DFT results

Formula & Space group & Case & Functional & Result \\
\hline
rhombohedral ordered CaS0.5Te0.5 & R-3m, No. 166 & - & r²SCAN & density ρ 3.603 g/cc; average nearest-neighbor distance 2.976 angstrom; unit-cell parameter a 4.263 angstrom; cell parameter along the c axis 21.07 angstrom; Ca-site bond length averaged over the 6 nearest neighbours 3.027 angstrom \\
Al5N2P2As & R3m & -2% uniaxial strain along [1-100] & GGA-PBEsol & V/N 16 A^3/atom \\